Simulation summary

Formula	Symmetry	Case	Functional	Remark	Result
Al2AuTi3	Cmmm	(1 3 1) surface plane, top layer Al2AuTi3, then Al2AuTi3	r²SCAN	-	sphere-integrated magnetisation of the outermost titanium atoms 1.08 Bohr magnetons
KNiGa2(PO4)3·2H2O	C2/c	(001) surface, ending in O over half a plane of H and OH	r2SCAN+U	-	sphere-integrated magnetisation of the outermost nickel atoms 1.68 Bohr magnetons
SrCaMn2O6	Pmc21	(010) surface, ending in 2 O over O	r2SCAN+U	-	sphere-integrated magnetisation of the outermost manganese atoms 2.33 Bohr magnetons
CaCu5-type Co5Y	-	(10-11) surface plane, top layer a half layer of Co, then Co and YCo2	r²SCAN	-	sphere-integrated magnetisation of the outermost cobalt atoms 2.04 Bohr magnetons
CrZnF6	R-3	(0001) surface plane, top layer a half layer of Zn, then 3 F	r2SCAN+U	-	sphere-integrated magnetisation of the outermost chromium atoms 1.55 Bohr magnetons
Y2CrS4	Pca21	(010) surface, ending in S (out of YCrS3) over YCrS2 (out of YCrS3) and Y	r²SCAN	-	sphere-integrated magnetisation of the outermost chromium atoms 3.32 Bohr magnetons
D019 Fe3Ge	P63/mmc	(10-11) surface, ending in 2 Fe over FeGe	r²SCAN	-	sphere-integrated magnetisation of the outermost iron atoms 2.91 Bohr magnetons
ZrCuSiAs-type MnLaAsO	-	(1 0 2) surface plane, top layer MnO, then As	r²SCAN	-	sphere-integrated magnetisation of the outermost manganese atoms 4.06 Bohr magnetons
Ir2Ni3	R-3m	(10-11) surface plane, top layer a half layer of Ni, then Ni and Ir	r²SCAN	-	sphere-integrated magnetisation of the outermost nickel atoms 0.94 Bohr magnetons; sphere-integrated magnetisation of the outermost iridium atoms 0.45 Bohr magnetons
Mn2Y2B2C	C2/m	(0 0 1) surface plane, top layer Y, then B	r²SCAN	-	sphere-integrated magnetisation of the outermost manganese atoms 1.71 Bohr magnetons
O3-potassium chromite	-	(10-11) surface plane, top layer a half layer of K, then O	r2SCAN+U	The ionisation energy lies outside the usual range, so it may be wrong	sphere-integrated magnetisation of the outermost chromium atoms 2.36 Bohr magnetons
Au2NpSi2	I4/mmm	(1 0 3) surface plane, top layer Au, then Si	r²SCAN	-	sphere-integrated magnetisation of the outermost neptunium atoms 3.74 Bohr magnetons
Ru2NiBa3O9	P63/mmc	(10-10) surface plane, top layer a half layer of Ba2Ni2, then O	r2SCAN+U	-	sphere-integrated magnetisation of the outermost nickel atoms 1.47 Bohr magnetons; sphere-integrated magnetisation of the outermost ruthenium atoms 1.37 Bohr magnetons
Cr5S8	C2/m	(11-1) surface, ending in S over S and Cr	r²SCAN	-	sphere-integrated magnetisation of the outermost chromium atoms 2.53 Bohr magnetons
CrInBi2O6	P21/c	(0 0 1) surface plane, top layer BiO, then O	r2SCAN+U	-	sphere-integrated magnetisation of the outermost chromium atoms 2.39 Bohr magnetons
Ca2CrTaO6	P21/c	(010) surface, ending in 2 O over Ca	r2SCAN+U	-	sphere-integrated magnetisation of the outermost chromium atoms 2.22 Bohr magnetons